First-principles data

orthorhombic Ba₄B₁₁O₂₀F in Cmc2₁
functional: r2SCAN
calculated E_g^dir: 5.59 eV

SrRuGe3 in I4mm, (100) surface
functional: r2SCAN
surface energy: 0.9 J/m2

Zr5N6F2 in R-3m
functional: r²SCAN+rVV10
magnetization M: 0.0 Bohr magnetons per atom

(101̄7)-oriented rhombohedral La₂NS surface in R3̄m
functional: PBEsol
surface energy: 1.0 J/m2

rhombohedral scandium aluminum fluoride (ScAl₃F₁₂) in R3̄c
functional: r2SCAN
calculated density: 3.12 g cm⁻³
decomposition energy (negative if stable): 25 meV atom⁻¹
E_coh per atom: 5.53 eV atom⁻¹

cubic zinc beryllium telluride (ZnBe₃Te₄) in P4̄3m
functional: r2SCAN
calculated density: 5.19 g cm⁻³
decomposition energy (negative if stable): 17 meV atom⁻¹
E_coh per atom: 3.22 eV atom⁻¹

monoclinic rubidium calcium mercury fluoride (Rb₂CaHgF₆) in P2₁/m
functional: r2SCAN
magnetization M: 0.0 Bohr magnetons per atom

orthorhombic holmium cobalt germanide (Ho₂CoGe₆) in Cmce
functional: r2SCAN
cell volume per atom: 19 A^3/atom

monoclinic TaGa₂SbO₈ in P2/c
functional: HSE06
calculated E_g^dir: 4.18 eV
calculated band gap including spin-orbit coupling: 4.18 eV

triclinic W₄NaK₃Cs₄S₁₆ in P1
functional: HSE06+D3
calculated band gap E_g: 2.6 eV

cubic Cs₉SbTe₃ in Pm3̄m, neutral cesium vacancy, under cesium-rich conditions
functional: r²SCAN+rVV10
ΔE_f: 0.5 eV

(101̄)-oriented triclinic Bi₁₁MnO₂₉S₆F surface in P1
functional: r2SCAN
remark: perhaps lowered by a distortion
surface energy: 0.3 J/m2